[r²SCAN] dizirconium silicide (I4/mmm): width of hyperbolic range = 0.00 eV, mean interband ε2 from 800 to 2500 nm = 34
[r2SCAN+U] scandium gallium vanadium oxide Sc₂GaVO₆ (R3): quadrupole coupling size (V) = 10.4 MHz, highest NQR line (V) = 2.22 MHz